Calculated properties

CoU2S5 [#15], (001) in-plane biaxial strain of +3% by HSE => volume 20.5 Å³/atom